DFT results

We ran r²SCAN+rVV10 on Ir_5 on clean MgO(100) (most favorable adsorption geometry found, cluster unreacted with the surface) (remark: this method missed its lab check; a larger cell may hold a lower, longer shape) and found that its binding energy per atom relative to isolated adatoms (positive = bound) is 2.50 eV, its detachment energy of one atom to an isolated adatom is 3.47 eV, its formation energy per atom with respect to bulk metal is 3.00 eV, its average binding energy per atom of the supported cluster, free-atom reference (positive = bound) is 4.58 eV and its E_3 + E_2 − EN (adsorbed clusters, N the total number of atoms) is 4.11 eV. We ran PBE0-D3(BJ) on the gas-phase reaction CdEt2 → CdEt + Et and found that its Cd-L bond length in the reactant (L = leaving ligand, bound through C) is 2.130 Å, its total Wiberg-Mayer bond order to the leaving ligand is 0.55, its reciprocal of the compliance constant of the bond that breaks is 183 N/m, its q_Bader(LG), reactant (LG = leaving group) is -0.35 e and its electronic dissociation energy to unrelaxed fragments is 272 kJ/mol. When GaCl⁺ formation from gas-phase GaClBr (e⁻ + GaClBr → GaCl⁺ + Br + 2e⁻) is calculated with B2GP-PLYP-D3(BJ)//ωB97X-D3(BJ) (remark: not checked against measurements), the thermodynamic threshold (T = 0 K) is 11.35 eV. When S on O's site next to interstitial H in alpha-quartz SiO2 (space group P3221) (charge +1, C1 symmetry) is calculated with PBEsol at r²SCAN's lattice, the hydrogen–sulfur bond distance in the defect center is 1.397 Å. When CaPtAl (space group Pnma) (r2SCAN structure, axes b < a < c) is calculated with LAK + Boltzmann transport with a constant relaxation time (remark: the same calculation in r2SCAN missed its lab check on Hall coefficients for a constant mean free path; the mean Hall coefficient's sign depends on the scattering that is assumed; so anisotropic that a polycrystal's value can lie far from the mean), the 295 K ordinary Hall coeff. (low field, B along a, − for electrons, + for holes) is 3.97 ×10⁻¹⁰ m³/C, the low-field ordinary Hall constant at 295 K for a field applied along the b direction (positive if hole-like) is -0.837 ×10⁻¹⁰ m³/C, the ordinary Hall resistivity per unit field ρH/B at 295 K for weak B along c (negative for electron-like conduction) is 2.72 ×10⁻¹⁰ m³/C and the orientation-averaged normal Hall coefficient at 295 K (low field, negative for n-type conduction) is 1.95 ×10⁻¹⁰ m³/C. When an O atom (bonded to 1 In, 1 Ga and 1 Zn; 3.94 Å from the defect) at interstitial H (charge +1; as a hydroxyl; nearest metals Zn at 2.5 Å, In at 2.6 Å, Ga at 2.6 Å, Zn at 2.6 Å and Zn at 2.8 Å) in amorphous InGaZnO4 of low density (4.75 g/cm³) is calculated with r²SCAN (remark: not checked against measurements; a learned potential made the glass; includes a lasting rearrangement of the glass; without the cell's charged background, about 0.2 eV higher per unit of positive charge; with the core hole its sign may differ), the O 1s binding energy shift in the initial-state approximation, relative to the O mean in the pristine film is 0.09 eV and the O 1s binding energy shift without final-state effects, relative to the same atom in the absence of the defect is -0.09 eV. We ran ωB97X-D3(BJ) on gaseous Hf(EtCp)(NMe2)2 (name: bis(dimethylamido)(ethylcyclopentadienyl)hafnium) and found that its Hirshfeld charge on Hf is 0.46 e, its Hirshfeld charge on the EtCp ligand is -0.08 e, its q_min (Hirshfeld, one NMe2 ligand) is -0.20 e, its max q_Hirshfeld(NMe2 ligand) is -0.18 e, its Hirshfeld spin density on Hf is 0.81 and its Hirshfeld spin population on the ethylcyclopentadienyl ligand is 0.14. We ran rev-vdW-DF2 on CH2C(ads) on NiSi(111) with Ni/Si termination and found that its shortest C–Si bond length between adsorbate and surface is 1.86 Å, its shortest C–Ni bond length between adsorbate and surface is 2.14 Å, its d(C–C) in the adsorbate is 1.52 Å and its C–H bond distance in the adsorbate is 1.10 Å. We ran r²SCAN on an In atom (with a share of the trapped electrons; neighbours O at 2.17, 2.18 and 2.44 Å; H at 2.10 Å; nearest metal In at 3.03 Å; 1.89 Å from the defect) at an O vacancy holding one H (charge -1; as H on metal; the missing O was bonded to 2 In and 1 Ga; nearest metals In at 1.9 Å, Ga at 2.1 Å, In at 2.3 Å, Zn at 2.7 Å and Zn at 3.2 Å) in amorphous indium gallium zinc oxide with an atomic ratio of In:Ga:Zn = 2:1:1 (remark: a learned potential made the glass; it may ionize in a larger cell; metals trap two of the electrons, and in HSE06 such forms are almost never as stable as charge +1) and found that its s-electron gain inside the atomic sphere vs. the same atom with no defect is 0.17. When the gas-phase reaction SiH2(NMe2)2 → Si(NMe2)2 + H2 is calculated with ωB97M(2)//PBE0-D3(BJ), the heat of reaction at 298 K (ΔH, negative if exothermic) is 132.4 kJ/mol. When gaseous AlMe2(NMe2) (name: (dimethylamido)dimethylaluminium) is calculated with ωB97M-V//ωB97X-D3(BJ) (remark: the ion is at best metastable), the Al 3p contribution to the orbital occupied by the extra electron at the optimized anion geometry is 44 %, the Al 3s contribution to the orbital occupied by the extra electron at the optimized anion geometry is 14 %, the H 1s contribution to the orbital occupied by the extra electron at the optimized anion geometry is 7 %, the N 2p contribution to the orbital occupied by the extra electron at the optimized anion geometry is 5 %, the C 2s contribution to the orbital occupied by the extra electron at the optimized anion geometry is 4 % and the fraction of the relaxed anion's excess-electron orbital outside the occupied free-atom shells is 22 %. When outward diffusion of O at the Al-terminated γ-TiAl(110) surface (indices of the four-atom cell, 1.5 O atoms/nm², from its most stable site up to 2.15 Å deep to that on the surface) is calculated with r²SCAN+rVV10 + harmonic transition-state theory on rescaled rev-vdW-DF2 geometries and vibrations (remark: not checked against measurements; the slab may have a lower magnetic state), the log10 of the rate coefficient in 1/s at 200 °C is 0.6, the log10 of the rate coefficient in 1/s at 300 °C is 2.8 and the log10 of the rate coefficient in 1/s at 400 °C is 4.3. When a surface Hf atom (bonded to 6 O, and to N of the adsorbate; 1.8 Å below the adsorbate-free surface's top heavy atom; one of 2 alike) beside the adsorbed product of the step O-Hf(NMe2)3* + H2O → O-Hf(NMe2)2(OH)* + HNMe2 (earlier: Hf(NMe2)4 binds at O-H and loses NMe2 as HNMe2) on hydroxylated m-HfO2(-111) slab with 2.3 singly coordinated and 2.3 bridge-bonded OH groups per nm² of surface (surface coverage 0.76 nm⁻²) is calculated with HSE06 ΔSCF on r²SCAN+rVV10 geometries (remark: its lab check passed, but had no case like this; its calibration, in a metal, may not carry over; the product may have lower forms; less sure for a transition metal in a compound), the Hf 4f7/2 XPS peak position on a binding-energy scale zeroed at the adsorbate-free surface's vacuum level and calibrated with one measured line is 21.34 eV. We ran unimolecular rate theory on ωB97M(2)//PBE0-D3(BJ) on gaseous CH2CHC(O)CHCHCCH (N2 bath gas at 100 Pa, reactant at 10 Pa) (remark: the same calculation in ωB97M-V missed its lab check on main-group rates; faster routes may be missing) and found that its log10 of the upper-bound overall first-order rate of one-step unimolecular decomposition in s⁻¹ at 100 °C is -31.9, its log10 of the upper-bound overall first-order rate of one-step unimolecular decomposition in s⁻¹ at 200 °C is -20.9, its log10 of the upper-bound overall first-order rate of one-step unimolecular decomposition in s⁻¹ at 300 °C is -13.7, its log10 of the upper-bound overall first-order rate of one-step unimolecular decomposition in s⁻¹ at 400 °C is -8.7 and its lower bound on the temperature at which the total one-step unimolecular decomposition rate reaches 0.01 s⁻¹ is 600 °C. We ran scalar-relativistic r²SCAN on an isolated pair of neutral Sc and Mn atoms (lowest electronic state found, the interaction energy over the bare nuclei's repulsion) (remark: not checked against measurements) and found that its screening function at r = 1.8 Å is -0.000126 and its screening function at r = 2 Å is -0.000213. When F_N in N5Ta3 (space group Cmcm) (8f site, CN = 3 (Ta), mean bond length 2.01 Å, with elemental-phase reservoirs) is calculated with rev-vdW-DF2 with HSE06 band edges (remark: not checked against measurements), the defect formation energy at mid-gap is -3.57 eV and the equilibrium charge state for a mid-gap Fermi level is 2 e.